DFT results

Within DFT (r2SCAN), hexagonal LaTiGe₃ in P6₃/mmc is found to have a ρph(300 K) along the best-conducting direction (r2SCAN) of 27.87 uOhm cm.
Within phonons alone in r2SCAN, at 300 K, SrMg2Pt2 in I4/mmm is found to have an electron λ_mfp (300 K, r2SCAN) of 20.4 nm.
trigonal InGeO₃ in P-31m was studied in DFT (r2SCAN), where its lightest principal electron mass equals 0.19 m_0, its electron effective mass in the heaviest direction equals 0.32 m_0, its electron DOS mass equals 0.27 m_0, its CB to CB+1 separation ΔE at the CBM k-point equals 3.83 eV, its minimum interband spacing to the next-higher band over near-edge electron states equals 3.58 eV and its absolute CBM offset between spin channels equals 0.00 eV.
trigonal Ac₂GeF₂ in P-3m1 was studied in DFT (r2SCAN) (remark: without LO-TO splitting), where its highest optical phonon frequency at Γ equals 246 cm⁻¹.
Within r2SCAN+rVV10, ilmenite-type LiTaO3 in R-3 is found to have a theoretical density of 7.12 g/cc, an E_hull (compound itself excluded from the hull) of 59 meV/atom and an atomisation energy per atom of 6.63 eV/atom. Experiment gives LiTaO3 (trigonal, R3c) a density of 7.45 g/cm³ (single crystal, 298 K).
tetragonal Th₂Ge in I4/mcm was studied in DFT (r2SCAN), where its resistivity ρ at 300 K equals 21.8 uOhm cm.
hexagonal NaHgSb in P6₃mc was studied in r2SCAN+rVV10, where its formation energy per atom equals -0.34 eV/atom.
CuP4S3I in P-1 was studied in r2SCAN+rVV10 with independent particles and HSE06's gap, where absorption reaches 1 per μm (remark: by direct transitions alone, 0.20 eV above the indirect gap), where its absorption onset (α = 1 μm⁻¹) equals 2.89 eV.
Within DFT (r2SCAN), hexagonal ScGaO₃ in P6₃cm is found to have a maximum eigenvalue of the hole effective-mass tensor of 4.20 m_0, an energy separation between the highest and second-highest valence bands at the VBM k-point of 0.09 eV, a minimum interband spacing to the next-higher band over near-edge electron states of 0.87 eV, a minimum splitting between the top two valence bands near the VBM of 0.00 eV, an absolute CBM offset between spin channels of 0.00 eV and a depth of the highest opposite-spin valence state below the valence band maximum of 0.00 eV.
monoclinic RbCuH₂ in C2/c was studied in HSE06 with spin-orbit coupling, where its theoretical bandgap equals 2.47 eV.
trigonal AgIn₂ in P-3m1 was studied in DFT (PBEsol), where its formation energy per atom equals 0.00 eV/atom.
cubic Pt₃In₇ in Im-3m was studied in DFT (r2SCAN), where its theoretical bandgap equals 0.00 eV.